Computed values

According to LAK on r2SCAN geometries, an O atom (neighbours In at 2.05 Å (which has 3 O), In at 2.05 Å (5 O), In at 2.14 Å (5 O); 2.2 Å from the defect) at an O vacancy (charge +1; the missing O was bonded to 3 In and 1 Zn; nearest metals In at 1.6 Å, In at 2.0 Å, In at 2.8 Å, Zn at 2.8 Å and Zn at 3.3 Å) in InGaZnO₄ in a low-density amorphous state at 5.24 g/cm³ (remark: not checked against measurements; a learned potential made the glass; this form is never the stable one in HSE06) has a one-third of the trace of the ¹⁷O hyperfine tensor of -31.0 MHz, a ¹⁷O hyperfine coupling Axx (smallest-magnitude principal value) of -19.9 MHz, an oxygen-17 principal hyperfine parameter A of intermediate magnitude of -20.2 MHz and a largest-magnitude principal component of the oxygen-17 hyperfine interaction of -52.9 MHz.